DFT results

## substitutional Cu on the Al site at the Σ3 (112)[1$\bar{1}$0] symmetric tilt grain boundary of CsCl-type IrAl, substituting on the most compressed Al site, one solute atom per 0.88 nm²
r²SCAN results
remark: not checked against measurements
segregation energy from a substitutional site in bulk IrAl (negative if bound): 0.39 eV